First-principles data

We ran r²SCAN on B trapped at a vacancy in Nb (space group Im-3m) (B next to 11 Nb) and found that its shortest B-Nb distance is 2.50 Å and its distance of B from the nearest ideal Nb site (a vacated one) is 0.38 Å.